Calculations on a freestanding 0.48-nm-diameter nanowire oriented along the [110] direction of cubic copper [Fm-3m, no. 225] (periodic cell containing 4 atoms) with RPBE on rescaled r2SCAN geometries (remark: this method missed its lab check on elements' work functions) yield a work function of 4.29 eV. With r2SCAN+rVV10, we obtain for a full inhibitor layer of butyltrihydroxysilane (bound by Si(nBu)(OH)3 → SiC4H11O3* + ½ H2) on bare Mo(110) (1.54 nm² cell, 5.2 molecules per nm²) (remark: its electronic state is in doubt; some protons have moved) a work function of 2.52 eV. Calculations on NO adlayer on the Ru(10-15) surface (supercell area of 1.35 nm²) with rev-vdW-DF2 yield a work function (5.9 per nm²) of 6.04 eV, a mean Bader charge per adsorbate (5.9 per nm²) of -0.49 e, a work function (7.4 per nm²) of 6.17 eV, a mean Bader charge per adsorbate (7.4 per nm²) of -0.54 e, a work function (8.9 per nm²) of 6.23 eV and a mean Bader charge per adsorbate (8.9 per nm²) of -0.46 e.